Q: What does rev-vdW-DF2 give for AlBrI/Al$_{3}$Ti(110) (Al-terminated) (remark: this method missed its lab check)?
A: The ΔE$_{form}$ (ref. Al(s), HBr(g), HI(g), H$_{2}$(g)) is -3.59 eV.

Task: estimate the rev-vdW-DF2 result for an ordered monolayer of the phosphonic acid C12H11O3P (R-PO(OH)2 → RPO3H* + ½ H2, R = biphenyl-4-yl) on clean W(110) (1-molecule cell, 3.54 molecules/nm²) (remark: this kind of calculation missed its lab check).
Answer: monolayer height, measured from the uncoated surface's highest atom to the molecules' highest atom with H omitted 9.9 angstrom